Al<sub>3</sub>NPAs (Imm2, #44), at 10 GPa
functional: r²SCAN
unit-cell edge length a: 3.607 Å
cell length b: 3.610 Å
unit-cell parameter c: 14.50 Å
volumetric mass density: 3.533 g/cm3
average nearest-neighbor distance: 2.124 Å
shortest As nearest-neighbour distance: 2.323 Å

AgAl<sub>2</sub>O<sub>3</sub>Cl (Cm, #8)
functional: SevenNet-0 (machine-learned potential)
volume: 15.1 Å³ per atom